| Formula | Space group | Method | C33 [GPa] | C44 [GPa] | C66 [GPa] | measured |
|---|---|---|---|---|---|---|
| rock-salt AgCl | Fm-3m | LAK | 63.7 | 7.1 | 7.1 | C44 = 6.16 GPa (rock-salt, single crystal, 300 K) |